formula, space group, system, method, remark, result
BaGa2IrPt, P4/nmm, -, PET-OMat-S (machine-learned potential), without LO-TO splitting, highest Γ-point phonon frequency 217 cm⁻¹
Cl2CuLi4N, Immm, "(100) surface, 7.2 Å film", r²SCAN, -, calculated energy gap 0.70 eV
AgGaPd2, -, "(110)-oriented film, about 8 Å thick, with Cu for the outermost Ag", GGA-PBEsol, doubtful, N(E) within ~0.2 eV of EF 0.364 states/eV per atom
SeTe4Zn5, I-4m2, "(100) surface, 4.2 Å film", r2SCAN+SOC, doubtful: it includes the strain energy of another functional's geometry, surface energy per unit area 0.27 J/m2